DFT results

Sc2HfNbO (P4/mmm) by DFT-r2SCAN → plasma energy ħω_p 3.89 eV, RMS Fermi velocity 4.09 ×10⁵ m/s, product of electrical resistivity ρ and carrier mean free path λ 14.0 ×10⁻¹⁶ Ω m², minimum plasma energy ħω_p 3.47 eV, ω_p,max 4.09 eV, ρλ product along the best axis 12.9 ×10⁻¹⁶ Ω m²